Calculated properties

* two-layer MoSSe stack with atomic planes S, Mo, Se, Se, Mo, S from bottom to top, in AbA AbA stacking, biaxially strained by -4%, stacking written from the bottom layer up, anion sites capitalized: rev-vdW-DF2 (remark: not checked against measurements; sensitive to the choice of valence shells) relative energy with respect to AbA BcB stacking 57.60 meV per unit cell, spacing of the atomic planes bounding the van der Waals gap 3.794 Å